Calculated properties

compound & symmetry & case & theory & remark & theoretical band gap [eV] & experimental value \\
\hline
AgGaC$_{4}$N$_{4}$ & P$\bar{4}$3m & - & DD-RSH-CAM & - & 9.08 & - \\
ordered Ga$_{0.5}$Al$_{0.5}$N & P$\bar{4}$m2 & at 2.5 GPa & SG4 & - & 2.77 & - \\
ordered CuIn$_{0.5}$Al$_{0.5}$Se$_{1.5}$S$_{0.5}$ & P1 & - & HISS & - & 2.23 & - \\
ordered Sc$_{2}$HfAl$_{0.5}$In$_{0.5}$C & I4/mmm & - & rSCAN & - & 0.00 & - \\
ordered In$_{0.25}$Al$_{0.75}$As$_{0.5}$Sb$_{0.5}$ & Pm & - & HSE & - & 1.31 & - \\
ordered HgSe$_{0.4}$Te$_{0.6}$ & R3m & +1.5% strain along [1$\bar{1}$00], no Poisson relaxation & DFT-LDA & - & 0.00 & - \\
ordered K$_{2}$Se$_{0.5}$Te$_{0.5}$ & R$\bar{3}$m & - & DD-r2SCANH & - & 3.83 & - \\
Nb2Fe3Sn2 & R3m & - & GW (G0W0 from HSE06) & - & 0.57 & - \\
Ag5InF8 & C2/m & - & M06-SX & - & 2.48 & - \\
PbGeCl$_{2}$I$_{2}$ & P$\bar{1}$ & - & HSE & - & 3.15 & - \\
Al$_{3}$PSb$_{2}$ & Pmm2 & at the lattice parameters of Ga$_{3}$PSb$_{2}$ & mBJ & - & 1.08 & - \\
ordered In$_{0.5}$Ga$_{0.5}$P$_{0.5}$As$_{0.5}$ & P222$_{1}$ & - & DFT-LDA & - & 0.38 & - \\
WAlO$_{4}$ & C2/m & +1% (010) biaxial strain, out-of-plane dimension fixed & GGA-PBEsol & - & 1.04 & - \\
PbHg$_{4}$Se$_{5}$ & Imm2 & - & evGW0@r2SCAN & - & 0.98 & - \\
beta-plumbic oxide & P4$_{2}$/mnm & under biaxial strain of -2.4% in the (100) plane & HSE12s & - & 1.11 & unstrained PbO2 (β, P42/mnm): optical gap = 1.7 eV \\
LuAuO$_{2}$ & P6$_{3}$/mmc & at the lattice parameters of ScAuO$_{2}$ & GGA-PBEsol & - & 1.98 & - \\
D023 Pd$_{3}$In & - & under biaxial strain of -2% in the (100) plane & HSE & - & 0.00 & - \\
PbZnSn$_{2}$Sb$_{4}$ & I$\bar{4}$ & at 4.5 GPa & HSE & - & 0.00 & - \\
Al5As2Sb3 & Imm2 & - & r²SCAN & - & 1.10 & - \\
NbMo$_{2}$C & Cmcm & at the lattice parameters of NbV$_{2}$C & HSE12s & - & 0.00 & - \\
zinc-blende AlAs & F-43m & - & HSE & - & 2.13 & band gap = 2.16 eV (cubic, indirect) \\
AgCu$_{2}$SbTe$_{4}$ & I$\bar{4}$2m & - & HSE & doubtful & 0.37 & - \\
CoSi$_{2}$Al$_{6}$ & P$\bar{6}$2m & - & PBEsol+DMFT & - & 0.00 & - \\
ordered Hf$_{2}$Ta$_{0.5}$Nb$_{0.5}$C$_{3}$ & C2/m & - & HISS & - & 0.00 & - \\
AgCuHgSiTe$_{4}$ & I$\bar{4}$ & - & HSEsol & - & 0.73 & - \\
NiAs-type magnesium selenide & - & under biaxial strain of +1.5% in the (0001) plane & r²SCAN & - & 3.05 & unstrained MgSe (zinc blende, F-43m): band gap = 4.05 eV (300 K) \\
YZr4O9 & P1 & - & r²SCAN & - & 0.00 & - \\
Ti$_{4}$ZnCoN$_{2}$ & Amm2 & under biaxial strain of -2.4% in the (010) plane & HISS & - & 0.00 & - \\
Ti2RuSi2 & Immm & +1.6% biaxial strain in the (001) plane, other dimensions held & TM & - & 0.00 & - \\
Ra$_{2}$LaSbO$_{6}$ & R$\bar{3}$ & -1.5% [11$\bar{2}$0] uniaxial strain & DD-r2SCANH & - & 6.84 & - \\
PoTeSe$_{4}$ & P2/m & under +5.4% shear between [100] and [010] & rVV10 & - & 0.00 & - \\
HfZrPtTe4S2 & Cm & - & LAK & - & 0.00 & - \\